DFT results

1. Y3Ge7 (Cmmm), (010) surface: BEEF-vdW, on RPBE's structures O adsorption energy (BEEF-vdW) -1.64 eV
2. rhombohedral PtSe(0001) slab (R3̄m, No. 166): BEEF-vdW, on RPBE's structures O adsorption energy (BEEF-vdW) 1.92 eV, E_ads of OOH (BEEF-vdW) 4.22 eV, ΔΔE_ads(O − OOH) from DFT with BEEF-vdW -2.30 eV
3. HfTi2 (P6/mmm), (10-11) surface, slab: large: BEEF-vdW, on RPBE's structures O adsorption energy (BEEF-vdW) -3.398 eV
4. orthorhombic HfTa₂N₄(023) slab (Cmcm, No. 63): BEEF-vdW, on RPBE's structures O adsorption energy (BEEF-vdW) -2.83 eV
5. L12 tantalum trialuminide(111) slab, slab: large: BEEF-vdW, on RPBE's structures O adsorption energy (BEEF-vdW) -1.32 eV
6. Y2Ge (P-62m), (10-10) surface: BEEF-vdW, on RPBE's structures O adsorption energy (BEEF-vdW) -3.71 eV